First-principles data

Task: estimate the harmonic transition-state theory on optB88-vdW//rev-vdW-DF2 result for the dissociation of adsorbed H<sub>2</sub>O into adsorbed OH and H on Ir(111) with 1.9 preadsorbed Cp ligands per nm² (1.61 nm² cell) (remark: the same calculation in rev-vdW-DF2 missed its lab check on clean surfaces' barriers; the layer has a lower arrangement that the search missed; counts from the reactant's rearranged layer; the top may be too high, as its layer is in a higher form than the reactant's).
Answer: log10 of the backward rate constant in s⁻¹ (300 °C, per site at unit coverages) 6.3 and log10 of the reaction probability per collision from the gas (300 °C, if the layer doesn't block it) -5.3